{"compound": "ordered Mg0.5Cd0.5Pd", "space_group": "Fm-3m", "system": "on the lattice of MgPd2Cu", "method": "HSE03", "calculated VBM–CBM gap [eV]": 0.00}
{"compound": "Sr2PN", "space_group": "Cm", "method": "DFT-r2SCAN", "average N nearest-neighbor distance [Å]": 2.069, "average P nearest-neighbor distance [Å]": 2.297}
{"compound": "Ca4As2BrI", "space_group": "R-3m", "system": "+3% shear strain between [11-20] and [1-100]", "method": "DFT-PBEsol", "low-frequency dielectric constant": 13.5}
{"compound": "BaTiAs2", "space_group": "P6_3/mmc", "system": "+1.2% biaxial strain in the (0001) plane", "method": "HISS", "density of states within about 0.2 eV of the Fermi energy [states/eV per atom]": 0.118, "strain energy [meV/atom]": 2.283, "average in-plane normal stress (+ tensile, − compressive) [GPa]": 1.308}